Calculations on GaMe3 adsorbed on α-quartz SiO2(10-10) with 7.6 vicinal silanols per nm² (coverage 0.76 per nm², intact) with r²SCAN+rVV10 yield a deformation energy of the surface of 0.24 eV, a deformation energy of the adsorbate of 0.11 eV, an interaction energy of the deformed adsorbate and surface of -1.12 eV and a nonlocal dispersion term of the adsorption energy of -0.31 eV.
Calculations on Mo(CO)6 adsorbate on a hydroxylated In2O3(111) surface (bixbyite structure) with a bridging OH coverage of 3.4 per nm² (coverage 0.56 per nm², intact) with r²SCAN+rVV10 yield a deformation energy of the surface of 1.08 eV, a deformation energy of the adsorbate of 1.76 eV, an interaction energy of the deformed adsorbate and surface of -3.78 eV and a nonlocal dispersion term of the adsorption energy of -0.57 eV.